DFT results

ordered VSe₀.₅S₁.₅ [Pm, no. 6] by r2SCAN+rVV10 -> exfoliation energy 23.5 meV/Å², exfoliation energy 74 meV/atom, layer states at Fermi level 0.14 per eV per atom, layer band overlap 0.24 eV, layer step in vacuum level 0.19 eV
Mg₂BaSb₂ [P-3m1, no. 164], antisite Mg on the Ba sublattice, at the defect's most favorable μ limit by r2SCAN+rVV10 with HSE06 band edges -> formation energy with Fermi level in mid gap 0.64 eV